{"compound": "Mo2SrSi2C", "space_group": "P4/mmm", "method": "r²SCAN", "L* (CIELAB colour)": 78, "a*": -2, "colour coordinate b*": 8, "CIE 1976 a,b chroma": 8}
{"compound": "holmium thiophosphate", "space_group": "I41/acd", "method": "r2SCAN shifted to the HSE06 gap", "n⊥c (λ = 589 nm)": 2.46, "real part of the refractive index for E ∥ c at 589 nm": 2.51}
{"compound": "Sr2ZnMoN4", "space_group": "Pmmn", "method": "HSE06", "calculated VBM–CBM gap [eV]": 2.4}
{"compound": "K2B12F12·2H2O", "space_group": "P21/c", "method": "r²SCAN", "average electron effective mass [mₑ]": 0.76}